First-principles data

crystal & symmetry & theory & result \\
\hline
InNiRuZr & F$\bar{4}$3m & r²SCAN & Zr 4d partial density of states at the Fermi level per eV per Zr atom 0.51; Ni 3d partial density of states at the Fermi level per eV per Ni atom 0.76; Ru 4d partial density of states at the Fermi level per eV per Ru atom 0.63; In 5s partial density of states at the Fermi level per eV per In atom 0.019; In 5p partial density of states at the Fermi level per eV per In atom 0.30 \\
C$_5$Hf$_4$Zr & I4/m & r²SCAN & Hf 5d partial density of states at the Fermi level per eV per Hf atom 0.072; Zr 4d partial density of states at the Fermi level per eV per Zr atom 0.085; C 2p partial density of states at the Fermi level per eV per C atom 0.15 \\
Bi2Te3-type In$_2$Te$_3$ & - & r2SCAN+rVV10 & In 5s partial density of states at the Fermi level per eV per In atom 0.049; In 5p partial density of states at the Fermi level per eV per In atom 0.045; Te 5s partial density of states at the Fermi level per eV per Te atom 0.008; Te 5p partial density of states at the Fermi level per eV per Te atom 0.29 \\
C$_2$InNb$_4$O & P$\bar{6}$m2 & r²SCAN & Nb 4d partial density of states at the Fermi level per eV per Nb atom 0.54; In 5s partial density of states at the Fermi level per eV per In atom 0.053; In 5p partial density of states at the Fermi level per eV per In atom 0.18; C 2p partial density of states at the Fermi level per eV per C atom 0.081; O 2p partial density of states at the Fermi level per eV per O atom 0.098 \\
AsFePt$_5$ & P4/mmm & r²SCAN & Fe 3d partial density of states at the Fermi level per eV per Fe atom 0.39; Pt 5d partial density of states at the Fermi level per eV per Pt atom 0.18; As 4s partial density of states at the Fermi level per eV per As atom 0.040; As 4p partial density of states at the Fermi level per eV per As atom 0.11 \\
Au$_3$CaGa & Pa$\bar{3}$ & r²SCAN & Ca 3d partial density of states at the Fermi level per eV per Ca atom 0.37; Au 5d partial density of states at the Fermi level per eV per Au atom 0.053; Ga 4s partial density of states at the Fermi level per eV per Ga atom 0.070; Ga 4p partial density of states at the Fermi level per eV per Ga atom 0.38 \\
S$_7$ScY$_4$ & Cm & r²SCAN & Y 4d partial density of states at the Fermi level per eV per Y atom 0.21; Sc 3d partial density of states at the Fermi level per eV per Sc atom 0.37; S 3p partial density of states at the Fermi level per eV per S atom 0.020 \\
Ir$_3$Si$_4$Y$_2$ & Cmce & r²SCAN & Y 4d partial density of states at the Fermi level per eV per Y atom 0.47; Ir 5d partial density of states at the Fermi level per eV per Ir atom 0.42; Si 3p partial density of states at the Fermi level per eV per Si atom 0.25 \\
AlAu$_6$Cu$_2$ & C2/m & r²SCAN & Cu 3d partial density of states at the Fermi level per eV per Cu atom 0.11; Au 5d partial density of states at the Fermi level per eV per Au atom 0.083; Al 3p partial density of states at the Fermi level per eV per Al atom 0.42 \\
Co$_3$Ge$_2$In$_2$ & C2/m & r²SCAN & Co 3d partial density of states at the Fermi level per eV per Co atom 0.71; In 5s partial density of states at the Fermi level per eV per In atom 0.017; In 5p partial density of states at the Fermi level per eV per In atom 0.15; Ge 4s partial density of states at the Fermi level per eV per Ge atom 0.034; Ge 4p partial density of states at the Fermi level per eV per Ge atom 0.16 \\
KNNa & C2/m & r2SCAN+rVV10 & N 2p partial density of states at the Fermi level per eV per N atom 0.37 \\
In4Te3Se & P2/c & r2SCAN+rVV10 & In 5s partial density of states at the Fermi level per eV per In atom 0.34; In 5p partial density of states at the Fermi level per eV per In atom 0.17; Te 5s partial density of states at the Fermi level per eV per Te atom 0.020; Te 5p partial density of states at the Fermi level per eV per Te atom 0.36; Se 4p partial density of states at the Fermi level per eV per Se atom 0.38 \\
CoGa$_2$Mn & I4/mmm & r²SCAN & Mn 3d partial density of states at the Fermi level per eV per Mn atom 0.31; Co 3d partial density of states at the Fermi level per eV per Co atom 0.45; Ga 4s partial density of states at the Fermi level per eV per Ga atom 0.015; Ga 4p partial density of states at the Fermi level per eV per Ga atom 0.13 \\
Ag$_2$Ba$_4$N & I4/mmm & r²SCAN & Ba 5d partial density of states at the Fermi level per eV per Ba atom 0.56; Ag 4d partial density of states at the Fermi level per eV per Ag atom 0.016; N 2p partial density of states at the Fermi level per eV per N atom 0.074 \\
CaMnNiP2 & I-4m2 & r²SCAN & Ca 3d partial density of states at the Fermi level per eV per Ca atom 0.20; Mn 3d partial density of states at the Fermi level per eV per Mn atom 0.69; Ni 3d partial density of states at the Fermi level per eV per Ni atom 0.56; P 3p partial density of states at the Fermi level per eV per P atom 0.26 \\
AlCoLa & C2/m & r²SCAN & La 5d partial density of states at the Fermi level per eV per La atom 0.35; La 4f partial density of states at the Fermi level per eV per La atom 0.087; Co 3d partial density of states at the Fermi level per eV per Co atom 0.80; Al 3p partial density of states at the Fermi level per eV per Al atom 0.50 \\
CaAl4 & I4/mmm & r²SCAN & Ca 3d partial density of states at the Fermi level per eV per Ca atom 0.21; Al 3p partial density of states at the Fermi level per eV per Al atom 0.19 \\
K3Ag4F12 & Im-3 & r²SCAN & Ag 4d partial density of states at the Fermi level per eV per Ag atom 0.73; F 2p partial density of states at the Fermi level per eV per F atom 0.18 \\
Ag14SnGe & Amm2 & r²SCAN & Ag 4d partial density of states at the Fermi level per eV per Ag atom 0.038; Sn 5s partial density of states at the Fermi level per eV per Sn atom 0.095; Sn 5p partial density of states at the Fermi level per eV per Sn atom 0.45; Ge 4s partial density of states at the Fermi level per eV per Ge atom 0.087; Ge 4p partial density of states at the Fermi level per eV per Ge atom 0.46 \\
BGa$_2$Pd$_6$ & Fm$\bar{3}$m & r²SCAN & Pd 4d partial density of states at the Fermi level per eV per Pd atom 0.31; Ga 4s partial density of states at the Fermi level per eV per Ga atom 0.029; Ga 4p partial density of states at the Fermi level per eV per Ga atom 0.53; B 2p partial density of states at the Fermi level per eV per B atom 0.24 \\
HfZr2NiCu2Al3 & Amm2 & r²SCAN & Hf 5d partial density of states at the Fermi level per eV per Hf atom 0.75; Zr 4d partial density of states at the Fermi level per eV per Zr atom 0.83; Ni 3d partial density of states at the Fermi level per eV per Ni atom 0.22; Cu 3d partial density of states at the Fermi level per eV per Cu atom 0.16; Al 3p partial density of states at the Fermi level per eV per Al atom 0.22 \\
Ag$_4$CaY$_3$ & P4/mmm & r²SCAN & Ca 3d partial density of states at the Fermi level per eV per Ca atom 0.42; Y 4d partial density of states at the Fermi level per eV per Y atom 0.97; Ag 4d partial density of states at the Fermi level per eV per Ag atom 0.058 \\
La$_2$MgTe$_5$Y & Cmc2$_1$ & r2SCAN+rVV10 & La 5d partial density of states at the Fermi level per eV per La atom 0.64; La 4f partial density of states at the Fermi level per eV per La atom 0.28; Y 4d partial density of states at the Fermi level per eV per Y atom 0.59; Te 5s partial density of states at the Fermi level per eV per Te atom 0.006; Te 5p partial density of states at the Fermi level per eV per Te atom 0.040 \\
Fe$_2$In$_9$Sr & P6/mmm & r²SCAN & Sr 4d partial density of states at the Fermi level per eV per Sr atom 0.16; Fe 3d partial density of states at the Fermi level per eV per Fe atom 0.80; In 5s partial density of states at the Fermi level per eV per In atom 0.038; In 5p partial density of states at the Fermi level per eV per In atom 0.17 \\